Calculated properties

At the DFT-r2SCAN level, CaTaSbO6 in Pna2_1, orthorhombic shows a D_calc of 6.53 g/cm3, a decomposition energy (negative if stable) of 11 meV per atom and a cohesive energy of 5.96 eV atom⁻¹.
At the DFT-PBEsol level, Ca2Zr3Ge4 in P4_12_12, tetragonal shows a mean energy for a set of vacant lattice sites of 1.96 eV.
At the r²SCAN+rVV10 level, Sc2Te3 in R-3, rhombohedral shows a shear modulus of 28 GPa and a modulus of elasticity of 69 GPa.
At the DFT-r2SCAN level, TiGe2O6 in Pmn2_1, orthorhombic shows a shear modulus of 138 GPa and a modulus of elasticity of 349 GPa.
According to r²SCAN+rVV10, In8As6Te3 in Cm has a D_calc of 5.67 g/cm3, a decomposition energy (negative if stable) of 4 meV per atom and a cohesive energy of 3.14 eV atom⁻¹.
At the the study of a defect in DD-RSH-CAM (with r²SCAN's lattice and size correction) level, a hydrogen interstitial defect (H_i) in Zn2GaO3F in P4_1, tetragonal shows a DD-RSH-CAM donor level of Hi below the conduction band minimum of 0.41 eV, a DD-RSH-CAM acceptor transition level of the defect relative to the valence band maximum of 5.00 eV, a DD-RSH-CAM depth of the defect's deepest level from the nearer band edge of 0.41 eV and a ΔE_form(H_i, q = +1, EF = E_VBM) from DD-RSH-CAM with a H2(g) reservoir of -2.89 eV.
At the DFT-r2SCAN level, Mg2RhSn in P63/mmc shows a formation enthalpy of -0.48 eV atom⁻¹.
According to DFT-r2SCAN, Ti2HgO in P-3m1 has a shear modulus of 55 GPa and a modulus of elasticity of 147 GPa.